Computed values

Task: estimate the HSE06-D3(BJ)//r2SCAN+rVV10 result for the etch step (*Ge)3GeH + H2O(g) + H2O(g) → (*Ge)2GeH(OH) + *GeH + H2O(g) (H2O breaking the Ge-Ge back bond, with a second H2O as the proton's relay) on Ge(111) with a single hydrogen atom chemisorbed on each first-layer germanium atom (1.25 nm² cell) (remark: r2SCAN+rVV10 missed its lab check on barriers).
Answer: barrier height ΔE‡ above the adsorbed pre-reaction complex 2.75 eV, barrier height relative to the separated reactants 2.27 eV, energy barrier for the back reaction from the adsorbed product complex 1.50 eV and overall activation barrier including desorption (largest uphill energy difference from any state to a later one) 2.75 eV

Task: estimate the r²SCAN result for O on N's site next to a vacancy of N in θ-TaN in P-6m2 (in the lowest form on its migration path) (remark: a rival form or path lies close; a doubtful electronic state; not checked against measurements).
Answer: relaxation volume ΔV_rel 0.3 Å3